First-principles data

Compound, Case, Method, Remark, Result
HCOOH* → COOH* + H* on ethylbenzene-precovered Mo(321) (1.2 molecules/nm²), "1.67 nm² cell, PhEt: ethylbenzene", RPBE//rev-vdW-DF2, -, "intrinsic activation energy of the surface step, from the adsorbed reactant 0.47 eV; reverse activation barrier from the separately adsorbed products 1.09 eV"
splitting of Hf(NH₃)Br₃* into HfBr₃* + NH₃* on the mixed hafnium/nitrogen-terminated HfN(100) surface, -, optB88-vdW//rev-vdW-DF2, the same calculation in rev-vdW-DF2 missed its lab check, "intrinsic activation energy of the surface step, from the adsorbed reactant 0.73 eV"
the reaction cyclo[CH(SiI2)CHCHCHCH]* → cyclo[CH(SiI)CHCHCHCH]* + I* on Sc/Si-terminated ScSi(010) (axes c < a < b), -, rev-vdW-DF2, "this method missed its lab check; only an estimate, as no saddle converged", "intrinsic activation energy of the surface step, from the adsorbed reactant 0.15 eV"
reaction Ru(EtCp)(dmpd)* → Ru(cyclo[C(CHCH3)CHCHCHCH])(dmpd)* + H* on Ru(0001) precovered with 7.5 CO per nm², "1.59 nm² cell, dmpd: 2,4-dimethylpentadienyl", r²SCAN+rVV10//rev-vdW-DF2, the same calculation in rev-vdW-DF2 missed its lab check on clean surfaces' barriers, "intrinsic activation energy of the surface step, from the adsorbed reactant 0.43 eV; TS energy shift, covered minus clean surface, gas-referenced -0.23 eV"
reaction Al(C2H5)(acac)* → Al(acac)* + C2H5* on Al-terminated Ni2Al3(10-11), acac: acetylacetonate, optB88-vdW//rev-vdW-DF2, the same calculation in rev-vdW-DF2 missed its lab check; the saddle has no imaginary mode on a rigid slab, "intrinsic activation energy of the surface step, from the adsorbed reactant 0.87 eV"
"dissociation of adsorbed SiCl₄ into adsorbed SiCl₃ and Cl on the Ta-covered, Si-terminated TaSi₂(10-12) surface (17.7 Ta nm⁻²)", simulation cell of 1.53 nm² in the surface plane, rev-vdW-DF2, "this method missed its lab check on clean surfaces' barriers; the surface itself rearranges; an adsorbed state may be short-lived; it may split as it lands; the layer has a lower arrangement that the search missed; the path may rise further; only an estimate, as no saddle converged; further bonds break past the saddle", "intrinsic activation energy of the surface step, from the adsorbed reactant 0.04 eV"
elementary step CH₃OH* → CH₃* + OH* on Ir(111) at an Cl precoverage of 7.8 nm⁻², simulation cell of 1.03 nm² in the surface plane, r²SCAN+rVV10//rev-vdW-DF2, "the same calculation in rev-vdW-DF2 missed its lab check on clean surfaces' barriers; the layer rearranges into a higher form than its reference, and a lower one may exist; the search may have missed a lower arrangement of the layer; a lower path, on which other bonds change too, may exist", "intrinsic activation energy of the surface step, from the adsorbed reactant 2.88 eV; reverse activation barrier from the separately adsorbed products 2.19 eV"
"TiCl* → Ti* + Cl* elementary step on the (110) facet of Al₃Ti (Al termination, 10.7 C/nm² precoverage)", simulation cell of 1.4 nm² in the surface plane, RPBE//rev-vdW-DF2, the surface itself rearranges; an adsorbed state may be short-lived; the layer has a lower arrangement that the search missed; may include a further rebuilding of the surface, "intrinsic activation energy of the surface step, from the adsorbed reactant 0.21 eV"